Si24O48(O2) (P4/mmm) by HSE06 -> calculated band gap 5.2 eV
Li2Si4O9 (C2/c) by HSE06 -> calculated band gap 7.3 eV
GeNb2O6 (No. 15) by PBEsol -> calculated band gap 2.1 eV
NaCa3Al9Te16 (P1) by r2SCAN -> calculated band gap 1.7 eV
cubic TiPbO3 by HSE06 -> calculated band gap 2.7 eV
TaKTeO6 (No. 76) by HSE06 -> calculated band gap 3.9 eV
Au2NiF12 (No. 148) by HSE06 -> calculated band gap 3.6 eV
Mg2GeTe2Se2 (No. 5) by HSE06 -> calculated band gap 1.5 eV